HgPtF6 (R-3m) (on the lattice of PbPtF6) was studied in PBE0@PBE, where its calculated energy band gap equals 2.67 eV.